According to r2SCAN, cubic CdS [F-43m] ([110], [001] shear strain component = +4.5%) has a mean distance to the nearest neighbour of 2.543 Å, a shortest distance from S to its first shell of neighbours of 2.543 Å and a longest distance from S to its first shell of neighbours of 2.555 Å. According to r2SCAN, HfZr3Zn2 [P4mm] (on the lattice of HfZr3Cu2) has a mean distance to the nearest neighbour of 2.857 Å and a mean distance from the Zn site to its 12 nearest neighbours of 2.974 Å.